Calculated properties

[ωB97M-V//r²SCAN+rVV10 with a CCSD(T) cluster correction] otherwise H-covered 4H-SiC(0001), reaction CH3* → CH2* + H* (decomposition of an adsorbed fragment; the group's H moves to a surface Si atom that is two bonds from its site) at two neighbouring top atoms (Si-CH3 and bare Si), 0.98 nm² cell (remark: not checked against measurements): reaction energy (ΔE_rxn) = 0.52 eV
[DD-r²SCAN] monoclinic hafnia [P2_1/c], manganese substitutional on hafnium, net magnetization 4 μB (q = -1), 5 μB (q = -2) (remark: such values missed their lab check): E(q = -1, Req of q = -2) − E(q = -1, Req of q = -1) = 1.42 eV, Huang–Rhys factor for lattice relaxation after the charge-state change -2 → -1, evaluated in charge state -1 = 31, effective vibrational energy ħΩ of the charge -1 state along the -1/-2 configuration coordinate = 41 meV, E(q = -2, Req of q = -1) − E(q = -2, Req of q = -2) = 1.65 eV, Huang–Rhys factor for lattice relaxation after the charge-state change -1 → -2, evaluated in charge state -2 = 43, effective vibrational energy ħΩ of the charge -2 state along the -1/-2 configuration coordinate = 35 meV
[RPBE//rev-vdW-DF2] H2* → 2 H* on O-precovered Mo(110) (8.0 O/nm²), surface cell area 1.12 nm² (remark: not checked against measurements): reaction energy relative to isolated adsorbed species, without coadsorbate interactions = -0.60 eV
[r2SCAN meta-GGA] InGaZnO4 [P2/m], N on O's site next to a vacancy of In, with its cations ordered, in its lowest form at each charge (remark: depends on the cell's size; not checked against measurements): lowest principal elastic dipole moment at charge +2 and EF = Ev (positive sign: defect expands the lattice) = -1.1 eV, intermediate principal value of the elastic dipole tensor (positive = expansive) for charge state +2, Fermi level at the VBM = 10.7 eV, largest principal value of the elastic dipole tensor in charge state +2 with the Fermi level at the VBM (positive for lattice expansion) = 25.1 eV
[r²SCAN+rVV10] Hf(OMe)4 adsorbed on hydroxylated monoclinic ZrO2(-111), with 4.5 bridging OH per nm², coverage 0.75 per nm², intact (remark: a bond of the surface opens): net QTAIM charge of the adsorbate = -0.03 e, VL shift upon adsorption = -0.24 eV
[RPBE ΔSCF on r²SCAN+rVV10 geometries] Ru(0001), with a quarter layer of O in hcp hollows (2×2), Br atom (bonded to Hf, and to 3 Ru of the surface; one of 2 alike) of intact adsorbed HfBr4, coverage 0.99 per nm² (remark: its lab check passed, but had no case like this; partly dissociated, with a bond stretched by over 18%; a bond of the surface opens): bromine 3d5/2 electron binding energy below the Fermi level after calibration against a single experimental peak = 69.43 eV
[r²SCAN+rVV10] CoCp(CO)2 adsorbed on bare AlN(10-10), coverage 1.08 per nm², intact: net QTAIM charge of the adsorbate = -0.63 e, VL shift upon adsorption = -0.64 eV
[r²SCAN+rVV10] Si(001)-(2×1)-H surface with SB steps (unrebonded), reaction H* + H* → H2(g) (recombinative desorption) at two neighbouring atoms of a step's edge (Si-H and Ge-H), 4.73 nm² surface cell: TS distance between the two H atoms that become bonded = 0.78 Å, TS bond length of the Si–H bond that is cleaved = 2.41 Å, TS bond length of the Ge–H bond that is cleaved = 2.49 Å, lower bound on the magnitude of the imaginary frequency at the transition state = 87 cm^-1
[r2SCAN meta-GGA] amorphous In-Ga-Zn-O (In:Ga:Zn = 1:3:2), Ga atom (bonded to 4 O; 3.35 Å from the defect) at an O vacancy (charge +2; the missing O was bonded to 1 Ga and 2 Zn; nearest metals Zn at 2.4 Å, Zn at 2.6 Å, Ga at 2.8 Å, Ga at 3.4 Å and Ga at 3.4 Å) (remark: such values missed their lab check; a learned potential made the glass): ⁷¹Ga C_Q = 9.7 MHz, EFG tensor asymmetry = 0.82
[DD-r²SCAN] alpha-quartz silicon dioxide [P3_221], carbon interstitial, net magnetization 0 μB (q = 0), 1 μB (q = -1): generalised configuration coordinate offset ΔQ between the 0 and -1 charge states = 6.08 amu^½ Å, largest atomic displacement between the 0 and -1 charge states = 0.65 Å
[r²SCAN on r²SCAN+rVV10 geometries] methyl-terminated OSG (SiCOH) with Me/Si = 1.0 (Si22C22O33H66 cell), one H2O molecule, in the limiting constriction of one cell, whose centre lies 1.71 Å from the nearest atom of the undistorted network, shortest contact 1.87 Å for H···O (remark: not checked against measurements; the glass is a bond-switching model; a lower path may be missing): Ea for permeation (highest transition state on the easiest route through the glass vs. the free gas) = 0.03 eV, energy barrier for diffusion along the easiest path through the glass (highest point minus lowest-energy site) = 0.42 eV
[r²SCAN+rVV10] La,F-codoped t-ZrO2 (P42/nmc) with 3.12% La on the cation sublattice and 1.56% F on the anion sublattice, zero stress, one Zr31LaO63F special quasirandom structure (SQS) (remark: not checked against measurements): B_VRH = 186 GPa, shear modulus G (VRH) = 69 GPa
[ωB97M-V//ωB97X-D3(BJ)] intermediate of the gas-phase reaction Hf(CH3O)3Cp + HOSiH2OSiH2OH → Hf(OSiH2OSiH2OH)(CH3O)3 + CpH, singlet, whose only reacting bonds are the old H-O and the new Hf-O and the new H-C; path: direct proton transfer from the second OH; second reactant: a molecular model of a pair of neighbouring silanols; surface modeled: silica (remark: not checked against measurements): relative enthalpy at 298 K (vs. separated reactants) = -75.0 kJ mol⁻¹
[GGA-PBEsol] otherwise H-passivated (110) surface of Si, band of the antisymmetric Ge-H stretch of GeH3 bonded to Si (one mode per cell) at the reacting site after the step GeH4(g) → GeH3* + H* (at two bonded surface atoms (bare Si and bare Si)), cell area 1.3 nm² (remark: not checked against measurements; the product may have lower forms): absolute IR intensity A per cell (E-field perpendicular to the surface) = 1.0 km/mol
[PBE0-D3(BJ)//ωB97X-D3(BJ)] gas-phase ligand exchange between WOCl4 and Si2H6 to form WH(O)Cl3 and SiH3SiH2Cl (remark: not checked against measurements; part of the path wasn't followed, so the barrier may be higher): enthalpy of the singlet transition state relative to the separated reactants at 298 K = 69.2 kJ mol⁻¹
[HSE06 hybrid DFT] a vacancy of Mo beside an adatom of H in free-standing monolayer 2H-MoSe2 (remark: not checked against measurements): association energy (energy released on pairing) for neutral pair from neutral constituents = 2.11 eV
[HSE06 hybrid DFT] an O vacancy holding one H in amorphous In-Zn oxide (In:Zn = 1:2), mean over 3 sites with 4 Zn around the site (remark: a learned potential made the glass; not checked against measurements; the RPA puts such levels lower in energy; some of its traps are shallow in r2SCAN, and may ionise in a larger cell): Ec − ε(+/-) = -1.14 eV
[r²SCAN+rVV10] isolated Nb atom on a suspended pristine 1H-MoSe2 monolayer, adsorption geometry, 81-atom sheet under periodic boundary conditions: highest occupied molecular orbital (HOMO) energy with respect to the vacuum on the atom's side of the sheet = -4.29 eV, lowest unoccupied level relative to vacuum on the atom side = -3.64 eV
[r2SCAN meta-GGA] In2O3 in the amorphous phase, In atom (bonded to 6 O at 2.12 to 2.32 Å), pristine, quenched model 3 (remark: such values missed their lab check, which had only other elements; a learned potential made the glass; the sign means little, as η is near 1): C_Q(¹¹⁵In) = -146 MHz, EFG tensor asymmetry = 0.97
[r²SCAN on HSE06 geometries] wurtzite ZnO [P63mc], C on O's site, charge +1, spin 3/2, about C3v symmetry, nucleus: C with 4 Zn at 2.14 to 2.17 Å, part of the defect and with the most spin (remark: this charge is never the stable one; in a test radical the isotropic part was over 25% off the all-electron value): ¹³C isotropic hyperfine parameter a_iso = 79.1 MHz, dipolar ¹³C hyperfine coupling constant T (A∥ = a_iso + 2T) = 0.45 MHz
[r²SCAN+rVV10] pristine Cu(111), reaction MeSH → SMe* + H* (by S-H scission; MeSH = methanethiol), 0.88 nm² supercell: QTAIM charge of the reacting S atom at the transition state = -0.24 e, QTAIM charge of the reacting H atom at the transition state = -0.03 e
[r²SCAN + Landauer transport] interlayer of chlorine (7 atoms/nm²) sandwiched between two (0001) surfaces of C40-type VSi2, sequence from the lowest layer up, close-packed atomic rows parallel to each other (remark: this method missed its lab check on sharp joins of pure metals; an idealized interface; its magnetic state is unsure): spin-up specific resistance = 143 fΩ m², RA_↓ = 71.1 fΩ m²
[optB88-vdW//r²SCAN+rVV10] amorphous Al2O3 with 7.2 OH per 100 Å² of surface, reaction O-H* + Hf(NMe2)4 → O-Hf(NMe2)3* + HNMe2 (Hf(NMe2)4 = tetrakis(dimethylamido)hafnium) at a full inhibitor layer of (dimethylamino)trimethylsilane (bound by SiMe3(NMe2) + H* → SiC3H9* + C2H7N; 2.7 per nm²), 1.11 nm² supercell (remark: not checked against measurements; one patch of a glass that a learned potential made; the slab has a lower form): apparent activation energy relative to the separated reactants = 0.85 eV, activation barrier from the adsorbed state = 1.91 eV, reaction energy with the products still adsorbed, referenced to the separated reactants = 0.38 eV, net reaction energy with reactants and products at infinite separation = 0.53 eV
[RPBE//rev-vdW-DF2] reaction Cu(hfac)2(g) + 2 [AlCl3]2(g) + 4 H2(g) → CuAl2(s) + 2 Al(hfac)Cl2(g) + 8 HCl(g), hfac: hexafluoroacetylacetonate (remark: this method missed its lab check, putting depositions too far uphill): ΔE_elec of reaction = 4.68 eV, ΔG_rxn (200 °C, each gas at 1 bar) = 2.46 eV, ΔG_rxn (300 °C, each gas at 1 bar) = 2.00 eV, ΔG_rxn (400 °C, each gas at 1 bar) = 1.55 eV